1. substitutionally doped 2H-MoS2 (P63/mmc, Re on Mo, site fraction 12.5%, N_Re = 2.3×10²¹ cm⁻³), bulk layered crystal, periodic array of neutral dopants, at the undoped r2SCAN+rVV10 lattice, no spin-orbit coupling: TASK on r2SCAN+rVV10 geometries (remark: not checked against measurements) free electrons per dopant 1
2. ThSi2-type YSi2 (I41/amd), r2SCAN structure: r2SCAN + Boltzmann transport with a constant mean free path (remark: this method missed its lab check) 295 K Hall concentration (unsigned, from the mean Hall coefficient) 2.97 ×10²² cm⁻³, Hall mobility at 295 K normalized to a 1 nm mean free path 1.70 cm²/Vs
3. gaseous TiI4, name: titanium tetraiodide: ωB97M-V without VV10//ωB97X-D3(BJ) permanent dipole moment (PDM) 0.00 D
4. reaction SiN(CH3)2* → N(CH3)2* + Si* on Si-terminated ZrSi2(021) (axes c < a < b): RPBE//rev-vdW-DF2 (remark: not checked against measurements) energy change of the surface reaction, each species adsorbed on its own 0.05 eV
5. Ti(CH3CH(CH3)O) adsorbed on Si/Ti-terminated C54-TiSi2(131) (axes a < b < c): RPBE//rev-vdW-DF2 (remark: the same calculation in rev-vdW-DF2 missed its lab check) formation energy referenced to solid Ti and gas-phase CH4, H2O and H2 1.06 eV
6. dissociation step *COH → *OH + *C on the (111) facet of NiSi terminated by both Ni and Si: rev-vdW-DF2 stretched C-O bond length in the TS geometry (bond breaking) 1.87 Å, modulus of the imaginary harmonic frequency of the transition structure on a rigid slab 351 cm-1, net charge on the adsorbate at the saddle point (Bader partitioning) -2.06 e, zero-point energy contribution to the forward activation barrier -0.02 eV
7. gas-phase reaction AlF3(CO) → AlF3 + CO: a collision-limit estimate on PBE0-D3(BJ) (remark: not checked against measurements) common logarithm of an upper bound on the high-pressure-limit rate constant in s⁻¹ at 200 °C 9.9, common logarithm of an upper bound on the high-pressure-limit rate constant in s⁻¹ at 300 °C 11.1, common logarithm of an upper bound on the high-pressure-limit rate constant in s⁻¹ at 400 °C 11.9
8. gaseous BiS⁻, triplet, anion of: bismuth monosulfide: ωB97X-D3(BJ) Bi-S internuclear distance 2.364 Å
9. m-ZrO2 (010) slab in vacuum (P21/c, 6 cation layers), with 4 H2O taken up on each face per 27 Å² cell: r2SCAN+rVV10 (remark: not checked against measurements) mean bond distance from surface O to its 3 nearest-neighbor cations 2.11 Å, average Bader charge of 3-fold coordinated surface O -1.32 e, mean surface M–(μ_1-OH) distance 2.10 Å, average q_Bader of surface OH bound to 1 cation -0.68 e, average M–OH bond length for surface OH coordinated to 2 cations 2.16 Å, Bader group charge averaged over surface OH species with 2-fold cation coordination -0.68 e
10. gallium nitride (GaN), Ge_Ga–H_i, net spin 1 μB at charge +1 and 0 μB at charge 0, in a metastable form at charge +1: HSE06 + one-dimensional multiphonon theory (remark: one charge is never the lowest (negative U); the pair isn't bound at some charges; such values missed their lab check badly, and real capture can be far faster) hole capture cross section by direct multiphonon emission at 150 K for the defect in charge state 0 7.8e-17 cm², hole capture cross section by direct multiphonon emission at 450 K for the defect in charge state 0 5.4e-17 cm², nonradiative hole capture coefficient at 300 K, direct multiphonon emission, for a centre initially in charge state 0 6.1e-10 cm³/s, activation energy of the hole capture cross section near 300 K for charge state 0 -0.01 eV
11. substitutional N at the O site in amorphous Ga2O3, charge +1, as N bonded to an O, with O bonded to Ga at 1.84 Å, and N bonded to Ga at 1.82 Å, Ga at 1.88 Å: DFT (r2SCAN) (remark: a learned potential made the glass) d_O-N 1.484 Å, ω_max of the defect (harmonic, host fixed) 897 cm-1, QTAIM charge of that O atom -0.89 e, QTAIM charge of that N atom -0.96 e
12. HfO2/SiO2 on a (110)-oriented silicon substrate, Si atom (bonded to 3 Si at 2.30 to 2.32 Å; 0.0 Å from the defect's centre; 1.1 Å into the Si from the Si/SiO2 interface at the channel's upper face) at a Si dangling bond (backed by three Si, a centre of the Pb family) (charge +1; 1.1 Å into the Si from the Si/SiO2 interface at the channel's upper face) in a stack: hybrid DFT (HSE06) (remark: one small model of the interface) Si IAO charge (ground state) 0.12 e
13. CH3C(CH2)OH* → CH3C(CH)OH* + H* on Ir(111): RPBE//rev-vdW-DF2 (remark: not checked against measurements) energy change of the surface reaction, each species adsorbed on its own -0.02 eV
14. (CN)_S in free-standing monolayer 2H-MoS2: rev-vdW-DF2 (remark: such values missed their lab check) (+1/0) thermodynamic transition level above the valence band edge 0.62 eV, (+1/0) thermodynamic transition level below the conduction band edge 1.11 eV, ε(+1/0) − E_vac -5.54 eV, (0/−1) thermodynamic transition level above the valence band edge 1.61 eV, (0/−1) thermodynamic transition level below the conduction band edge 0.12 eV, ε(0/-1) − E_vac -4.55 eV
15. SiO2 on the polar planes of SiC (4H polytype, model 4), C dangling bond (backed by three Si, a C adatom on the hollow site) (charge -1; 0.4 Å into the amorphous SiO2 from the interface at the Si face (0001) of 4H-SiC; nearest its centre are C at 0.0 Å, Si at 1.9 Å and Si at 1.9 Å) in a stack: PBEsol on HSE06 geometries (remark: atoms' shifts narrowly missed their lab check; one small model of the interface) initial-state C 1s XPS shift produced by the defect at a single atomic site 0.0 Å from its center -1.42 eV, defect-induced Si 2p core-level binding energy shift (initial-state approximation, mean of 2 atoms at 1.9 Å from the defect centre, lower-valued of 2 groups there) -0.89 eV, initial-state Si 2p BE shift due to the defect for the atom with the higher of 2 distinct values 1.9 Å from its center -0.84 eV, defect-induced C 1s core-level binding energy shift (initial-state approximation, mean of 3 atoms at 2.7 Å from the defect centre) -0.63 eV, defect-induced O 1s core-level binding energy shift (initial-state approximation, mean of 2 atoms at 3.3 Å from the defect centre) -0.55 eV, initial-state Si 2p XPS shift produced by the defect at a single atomic site 3.6 Å from its center -0.48 eV
16. TiAl (P4/mmm), interstitial S, most stable site, S next to 4 Ti and 2 Al: DFT (r2SCAN) (remark: run without spin, though r2SCAN would give the crystal moments; rough, from a coarse k-mesh) relaxation volume ΔV_rel 20.5 Å^3
17. orthorhombic tantalum(V) nitride, Mg_Ta defect, on the 8f site with 6 N neighbours at a mean 2.09 Å: hybrid DFT (HSE06) E_ZPL (electron capture, initial charge +1) 1.19 eV, Franck–Condon relaxation energy on electron trapping by the +1 charge state 0.84 eV, mean energy of the phonons coupled to electron capture by a center of charge +1 104 meV, classical electron capture barrier for charge state +1 0.04 eV
18. thermal ALD of IrSi on Si-terminated IrSi(011) (axes b < a < c) from IrCl(CO)3, then Si2Cl6, then H2, doses: 10 Pa for 2 s then 100 Pa for 10 s then 100 Pa for 10 s, with 5 s purges: a mean-field microkinetic model on rev-vdW-DF2 (worse than guessing on published processes) (remark: this model missed its lab check; growth from the precursor alone may be false; the model has no sink for the precursor's carbon, so any that stays limits growth; some by-products' volatility is assumed; saturation is unsure, as dense layers rebuild the surface; self-limited growth, off the film's composition) net Ir loading per cycle at T = 200 °C 4.2 atoms/nm², net Si loading per cycle at T = 200 °C 0.22 atoms/nm², net Ir loading per cycle at T = 300 °C 10 atoms/nm², net Si loading per cycle at T = 300 °C 0.42 atoms/nm²
19. amorphous Si3N4 bearing 4.3 NH2 groups and 4.3 NH groups per square nanometer, O atom (bonded to C, and to Si of the surface) of intact adsorbed MeCHO, coverage 0.86 per nm²: r2SCAN+rVV10 (remark: one small patch, and a learned potential made the glass; the surface is metastable, as it has a lower form; at best metastable, as a reacted form is lower) bonded O–C distance 1.39 Å, adsorbate–surface O–Si bond length 1.76 Å, perpendicular height above the outermost heavy atom of the adsorbate-free substrate -0.3 Å
20. non-crystalline In2O3, reaction In-O + HF → In-F + H-O of one molecule with one In-O bond, at one 2.05 Å bond picked for a low product, with the attacked In bonded to 5 O, and the leaving O to 3 In at angles of 100° and 141° to the bond, in the product: r2SCAN+rVV10 (remark: a learned potential made the glass; other bonds change too; the molecule falls apart with no barrier; the attacked bond doesn't fully break) Bader charge on In at the site of attack 1.97 e, Bader charge of the leaving oxygen -1.32 e, q_Bader(F of the molecule) -0.81 e, q_Bader(transferred H) 0.64 e
21. adsorbed MoO2Cl on the Mo–Si-terminated t-MoSi2(110) surface (t = tetragonal): rev-vdW-DF2 ΔE_ZPE upon adsorption 0.02 eV, q_Bader(ads) -1.19 e, work function change upon adsorption at one adsorbate per 1.25 nm² 0.39 eV, largest harmonic frequency of the adsorbed species 702 cm-1
22. the gas-phase protolysis AlH(CH3)2 + HCl → AlH(CH3)Cl + CH4: ωB97M-V//ωB97X-D3(BJ) (remark: this method missed its lab check on activation energies) enthalpic barrier at 298 K from infinitely separated reactants along the singlet reaction path -0.7 kJ mol⁻¹
23. polar orthorhombic (Pca21) Hf0.5Zr0.5O2 with Al on 6.25% of the cation sites, Ce on 3.12% of the cation sites and compensating vacancies on 1.56% of the O sites, stress-free, one quasi-random Zr15Hf14Al2CeO63 cell: r2SCAN+rVV10 (remark: not checked against measurements) bulk modulus K (VRH) 204 GPa, shear modulus (Voigt–Reuss–Hill average) 99 GPa
24. one Br-for-Al substitution 2.3 Å deep in θ-CuAl2(001) with Al termination, Br relaxes off the site: RPBE on rescaled rev-vdW-DF2 geometries (remark: the same calculation in rev-vdW-DF2 missed its lab check on pure metals; metastable, as a structure with a displaced host atom lies over 1 eV lower) Br_Al defect formation energy with chemical potentials fixed by gas-phase HBr minus ½ H2 for Br and the elemental solid for Al 2.77 eV, segregation energy relative to the equivalent site 4.7 Å below the surface (negative if this site is favored) 0.32 eV
25. methylated amorphous SiO2 with 2.8 × 10¹⁴ Si-CH3/cm² and 1.4 × 10¹⁴ OH/cm² (SiOCH model), bis(cyclopentadienyl)ruthenium adsorbed on a full inhibitor layer of acetic acid (bound by AcOH + OH* → C2H3O2* + H2O; 0.7 per nm²), 1.45 nm² cell: transition-state theory on HSE06-D3(BJ)//r2SCAN+rVV10 (remark: not checked against measurements; one patch of a glass that a learned potential made; the slab may have a lower form; with estimated vibrations) Arrhenius activation energy Ea,des for desorption of the intact molecule, T = 250 °C 0.54 eV, log10 of the first-order rate constant for molecular desorption in s⁻¹ at 150 °C 9.8, log10 of the first-order rate constant for molecular desorption in s⁻¹ at 250 °C 11.1, log10 of the first-order rate constant for molecular desorption in s⁻¹ at 350 °C 11.9
26. hydroxylated monoclinic HfO2(-111), with 2.3 terminal OH and 2.3 bridging OH per nm², reaction O-H* + AlMe3 → O-AlMe2* + CH4 (first ligand exchange), 1.31 nm² cell: r2SCAN+rVV10 transition-state interatomic distance of the H–C bond made in the reaction 1.54 Å, transition-state interatomic distance of the Al–O bond made in the reaction 1.90 Å, d(O–H) at the TS (bond cleaved) 1.12 Å, d(Al–C) at the TS (bond cleaved) 2.21 Å, lower bound on the size of the imaginary frequency along the reaction coordinate at the TS 884 cm-1
27. dissociation of adsorbed CH3NC into adsorbed CH2NC and H on the Al/Ir-terminated IrAl(110) surface: optB88-vdW//rev-vdW-DF2 (remark: the same calculation in rev-vdW-DF2 missed its lab check) transition-state energy relative to the adsorbed reactant 1.22 eV
28. Si(100)-(2×1):F with one F per dimer atom, etch step (*Si)SnF3 + HF(g) → *SiH + SnF4(g) (HF breaking the last Sn-Si back bond; once the site has reacted with 2 F2; Sn in place of the reacting Si atom), 1.18 nm² cell: r2SCAN+rVV10 (remark: its k-points omit Γ, so the gap may be too wide) vacuum-aligned HOMO level of the starting slab -7.17 eV, energy of the lowest unoccupied state of the initial slab, referenced to vacuum -5.54 eV
29. amorphous Ta2O5 with 4.7 OH per nm², reaction AcOH → OAc* + H* (by O-H scission; AcOH = acetic acid), 1.27 nm² cell, gas at 10 Pa: transition-state theory on rev-vdW-DF2//r2SCAN+rVV10 (remark: this method missed its lab check on sticking probabilities; one patch of a glass that a learned potential made; the product can fall back, so it assumes a further step that takes 1 s; the slab has a lower form; with estimated vibrations) log10 of the net rate per site in s⁻¹ at 150 °C, for this reaction in the absence of competing ones -3.8, log10 of the net rate per site in s⁻¹ at 250 °C, for this reaction in the absence of competing ones -3.8, log10 of the net rate per site in s⁻¹ at 350 °C, for this reaction in the absence of competing ones -5.4, log10 of the net rate per site in s⁻¹ at 450 °C, for this reaction in the absence of competing ones -6.7
30. phosphosilicate glass (P/Si molar ratio 0.125, simulated as Si32P4O74), reaction P-O + HF → P-F + H-O of one molecule with one P-O bond, at one 1.57 Å bond picked as typical, with the attacked P bonded to 4 O, and the leaving O to 1 P and 1 Si at an angle of 132° to the bond, in the product: r2SCAN+rVV10 (remark: the glass is a bond-switching model) Bader charge on P at the site of attack 3.79 e, Bader charge of the leaving oxygen -1.46 e, q_Bader(F of the molecule) -0.82 e, q_Bader(transferred H) 0.66 e
31. bare (111)B face of GaAs reconstructed with 2×2 periodicity, reaction AsH3(g) → AsH2* + H* (dissociative adsorption) at two atoms of one trimer (bare As and bare As), 1.66 nm² cell: transition-state theory on HSE06-D3(BJ)//r2SCAN+rVV10 (remark: r2SCAN+rVV10 missed its lab check on barriers) log10(rate/s⁻¹) per free site from the gas at 1 Torr, 400 °C -9.5, log10(rate/s⁻¹) per free site from the gas at 1 Torr, 550 °C -7.2, log10(rate/s⁻¹) per free site from the gas at 1 Torr, 700 °C -5.5, log10 of the rate constant in s⁻¹ from the adsorbed state at 400 °C -3.0, log10 of the rate constant in s⁻¹ from the adsorbed state at 550 °C -0.2, log10 of the rate constant in s⁻¹ from the adsorbed state at 700 °C 1.7
32. nitrogen incorporated in place of oxygen in an amorphous Ga-Zn-O network (Ga-to-Zn ratio of 1 to 5), at an O site originally bonded to Ga at 1.80 Å, Zn at 1.89 Å, Zn at 1.98 Å: DD-PBE0 (remark: a learned potential made the glass; not checked against measurements, and a related check on crystals missed; a single hole may be bound too weakly; one site in one model) (+1/0) thermodynamic transition level below the conduction band edge 1.97 eV, (0/−1) thermodynamic transition level below the conduction band edge 0.61 eV, (+1/0) thermodynamic transition level above the valence band edge 1.61 eV, (0/−1) thermodynamic transition level above the valence band edge 2.97 eV